Formula	Symmetry	Method	Result
intermetallic Ir3Cu2	R-3m, no. 166	DFT (r2SCAN)	Ir 5d partial density of states at the Fermi level per eV per Ir atom 0.99; Cu 3d partial density of states at the Fermi level per eV per Cu atom 0.28
intermetallic MnNiPtAl	F-43m, no. 216	DFT (r2SCAN)	Mn 3d partial density of states at the Fermi level per eV per Mn atom 0.26; Ni 3d partial density of states at the Fermi level per eV per Ni atom 1.12; Pt 5d partial density of states at the Fermi level per eV per Pt atom 0.37; Al 3p partial density of states at the Fermi level per eV per Al atom 0.37